Simulation summary

- Cr5Sn (Cmmm): SevenNet-l3i5 (machine-learned potential) G_VRH 34.91 GPa, aggregate Young's modulus Y (VRH) 98.72 GPa, Poisson's ratio (Voigt–Reuss–Hill average) 0.414, polycrystalline longitudinal sound velocity 5.453 km s⁻¹, transverse wave speed c_T in a polycrystalline solid 2.089 km s⁻¹, θ_D^el 299.2 K
- Co1 Nb5 Zn4 (P4/mmm, No. 123): r2SCAN+rVV10 (remark: doubtful) magnetic moment per atom 0.17 μB per atom
- C26H16O2 (P21/c), at 1 GPa: HSE06+D3 theoretical VBM–CBM gap 2.52 eV
- Na3ReH6 (Fm-3m): SCAN theoretical VBM–CBM gap 0.00 eV
- Co1 Pt2 (I4/mmm, No. 139), (001)-plane biaxial strain: +2%: MACE-MPA-0 (machine-learned potential) E_strained − E_unstrained 10.64 meV per atom, average in-plane stress (tensile positive) 5.610 GPa
- C6H6INO (P21, No. 4), pressurized to 0.5 GPa: GAM directional harmonic mean hole mass ⟨1/m_h*⟩⁻¹ 1.637 m_0
- C3H3BrN2O3 (P21/m, No. 11): HSE06+D3 shortest center-to-vertex distance in the N coordination polyhedron 1.221 Å, maximum first-shell N–neighbour separation r_max 1.378 Å
- Al2 C2 Ta1 (C2/c, No. 15): r2SCAN+D3(BJ)-ATM D(E) averaged from about 0.2 eV below to about 0.2 eV above E_F 0.229 states/eV per atom
- Al4 Co5 Fe1 (P4/mmm, No. 123), pressurized to 20 GPa: DFT (r2SCAN) D(E) averaged from about 0.2 eV below to about 0.2 eV above E_F 0.250 states/eV per atom, spin polarisation near the Fermi level 55.01 %, highest spin magnetic moment among all atomic sites 2.927 Bohr magnetons
- Ag1 Fe2 Ga1 Te4 (C2, No. 5): DFT (PBEsol) V/N 27.5 Å³/atom
- Ag5 Mg4 Ti1 (P4/mmm, No. 123): DFT (r2SCAN) D(E) averaged from about 0.2 eV below to about 0.2 eV above E_F 0.405 states/eV per atom, spin polarisation near the Fermi level 10.21 %, highest spin magnetic moment among all atomic sites 0.845 Bohr magnetons
- Co3 Mo4 Rh8 Ru1 (Cm, No. 8): MACE-MPA-0 (machine-learned potential) (remark: without LO-TO splitting) highest Γ-point phonon frequency 241 cm-1